(010)-oriented orthorhombic C5 Mo1 Ta2 Zr2 surface (Imm2, orthorhombic), 4.5 Å film | HSE06 hybrid DFT (remark: doubtful) | electronic DOS in a window of about ±0.2 eV centered on the Fermi energy: 0.206 states/eV per atom
(001)-oriented tetragonal Ti1 W2 surface (I4/mmm, tetragonal), 4.7 Å film | HSE06 hybrid DFT | electronic DOS in a window of about ±0.2 eV centered on the Fermi energy: 0.839 states/eV per atom
(110)-oriented tetragonal Cu4 Mn1 Pd4 surface (I4/mmm, tetragonal), 11.1 Å film | HISS | electronic DOS in a window of about ±0.2 eV centered on the Fermi energy: 0.224 states/eV per atom | spin polarization around the Fermi energy: -10.64 % | largest local magnetic moment (spin contribution): 4.357 μB
tetragonal CeSi₂ (cerium disilicide) (I4₁/amd, tetragonal) | HSE06 hybrid DFT | electronic DOS in a window of about ±0.2 eV centered on the Fermi energy: 0.914 states/eV per atom
(001)-oriented tetragonal Hf1 Mn4 P2 surface (P4₂/mnm, tetragonal), 9.0 Å film | HSEsol | electronic DOS in a window of about ±0.2 eV centered on the Fermi energy: 0.431 states/eV per atom
rhombohedral Mo2 Ti2 V1 (R3̄m, rhombohedral) | DFT (PBEsol) | electronic DOS in a window of about ±0.2 eV centered on the Fermi energy: 1.276 states/eV per atom | Hill shear modulus: 53.32 GPa | E_Hill: 145.9 GPa | C11: 249.4 GPa | C12: 155.4 GPa | C13: 142.0 GPa
In5 Ti2, (100)-cut slab, about 10 Å thick | TASK (remark: doubtful: the cells may be in different spin or electronic states, so their differences needn't come from the stated change) | electronic DOS in a window of about ±0.2 eV centered on the Fermi energy: 0.715 states/eV per atom
RuIrCo3, (010) film, about 7 Å thick (on the ordered crystal's own axes) | DFT-LDA | electronic DOS in a window of about ±0.2 eV centered on the Fermi energy: 1.663 states/eV per atom | spin polarization around the Fermi energy: -11.19 % | largest local magnetic moment (spin contribution): 1.266 μB
(112̄0)-oriented rhombohedral Al1 Au2 Ca1 surface (R3̄m, rhombohedral), 4.5 Å film | r2SCAN+D3(BJ)-ATM (remark: doubtful) | electronic DOS in a window of about ±0.2 eV centered on the Fermi energy: 0.297 states/eV per atom
(110)-oriented tetragonal Ti1 Zn1 Zr4 surface (P4/mmm, tetragonal), 8.7 Å film | r2SCAN meta-GGA | electronic DOS in a window of about ±0.2 eV centered on the Fermi energy: 1.411 states/eV per atom
Ta3Mo (P4/nmm), (101) surface, 9.4 Å film | HSE12s | electronic DOS in a window of about ±0.2 eV centered on the Fermi energy: 0.765 states/eV per atom
(010)-oriented orthorhombic Al1 Ti3 Zn1 surface (Cmcm, orthorhombic), 10.3 Å film | DFT (PBEsol) | electronic DOS in a window of about ±0.2 eV centered on the Fermi energy: 1.526 states/eV per atom
(001)-oriented orthorhombic Al4 Fe1 Y1 surface (Pmma, orthorhombic), 6.7 Å film | DFT (PBEsol) | electronic DOS in a window of about ±0.2 eV centered on the Fermi energy: 0.827 states/eV per atom
Sc3RhCo2 (P4/mmm), (101) surface, 11.8 Å film | DFT (PBEsol) (remark: doubtful) | electronic DOS in a window of about ±0.2 eV centered on the Fermi energy: 0.611 states/eV per atom
CaRh2GeP (I4mm), (100) surface, 8.0 Å film | r2SCAN+D3(BJ) | electronic DOS in a window of about ±0.2 eV centered on the Fermi energy: 0.578 states/eV per atom
Mo1 Nb1 W2, (010)-cut slab, about 9 Å thick (on the ordered crystal's own axes), with Ta for the outermost Mo | rev-vdW-DF2 | electronic DOS in a window of about ±0.2 eV centered on the Fermi energy: 0.718 states/eV per atom
cubic In1 Ni1 Ru1 Zr1 (F4̄3m, cubic) | DFT (PBEsol) | electronic DOS in a window of about ±0.2 eV centered on the Fermi energy: 0.739 states/eV per atom | average Fermi velocity: 3.628 10⁵ m/s
cubic Pd₂Si (dipalladium silicide) (Fm3̄m, cubic) | HISS | electronic DOS in a window of about ±0.2 eV centered on the Fermi energy: 0.489 states/eV per atom | average Fermi velocity: 6.744 10⁵ m/s
(001)-oriented monoclinic Au1 Sb1 Sn3 surface (P2₁/c, monoclinic), 17.8 Å film | r2SCAN meta-GGA (remark: doubtful) | electronic DOS in a window of about ±0.2 eV centered on the Fermi energy: 0.423 states/eV per atom
(0001)-oriented rhombohedral Mg1 Pd4 Sn2 surface (R3̄m, rhombohedral), 21.7 Å film | r2SCAN meta-GGA | electronic DOS in a window of about ±0.2 eV centered on the Fermi energy: 0.429 states/eV per atom
orthorhombic Ni2 Sb1 Sn1 (Pmmn, orthorhombic) | HISS+SOC | electronic DOS in a window of about ±0.2 eV centered on the Fermi energy: 0.373 states/eV per atom
(010)-oriented orthorhombic Cr5 Fe3 surface (Cmmm, orthorhombic), 3.9 Å film | DFT-LDA | electronic DOS in a window of about ±0.2 eV centered on the Fermi energy: 1.129 states/eV per atom | spin polarization around the Fermi energy: -26.76 % | largest local magnetic moment (spin contribution): 2.699 μB
cubic Pt₃O₄ (triplatinum tetroxide) (Pm3̄n, cubic), (111) face, 6.4 Å film | r2SCAN meta-GGA | electronic DOS in a window of about ±0.2 eV centered on the Fermi energy: 0.786 states/eV per atom
(101)-oriented tetragonal Hf2 Rh3 Y1 surface (P4/mmm, tetragonal), 9.2 Å film | HISS | electronic DOS in a window of about ±0.2 eV centered on the Fermi energy: 0.433 states/eV per atom